Calculated properties

crystal  case  theory  remark  result
amorphous In-Zn-O with In:Zn = 1:2  Zn atom (neighbours O at 1.94, 1.98 and 1.99 Å; H at 1.67 Å; nearest metal Zn at 2.98 Å; 1.67 Å from the defect) at an O vacancy holding one H (charge -1; as H on metal; the missing O was bonded to 3 In and 1 Zn; nearest metals In at 2.2 Å, In at 2.2 Å, Zn at 2.3 Å, In at 2.3 Å and In at 3.1 Å)  HSE06 ΔSCF on r2SCAN geometries  not checked against measurements; a learned potential made the glass; it may ionize in a larger cell; metals trap two of the electrons, and in HSE06 such forms are almost never as stable as charge +1; without the cell's charged background, about 0.2 eV higher per unit of positive charge  Zn 2p XPS binding energy shift vs. the mean over Zn atoms in the defect-free film -0.08 eV
bilayer of a-HfO<sub>2</sub> on top of a-InGaZnO<sub>4</sub>  Zn atom (bonded to 4 O at 1.91 to 2.17 Å; 2.3 Å from the defect's centre; 0.2 Å into the amorphous HfO2 from the interface) at interstitial H (charge +1; 1.0 Å into the amorphous InGaZnO4 from the interface) in a stack  PBEsol ΔSCF on HSE06 geometries  atoms' shifts narrowly missed their lab check; one small model of the interface  Zn 2p BE shift vs. the same atom without the defect 0.34 eV; initial-state contribution to the Zn 2p core-level shift relative to the same atom without the defect 0.46 eV; ΔE<sub>B</sub>^final(Zn 2p), screening term only, vs. the same atom without the defect -0.12 eV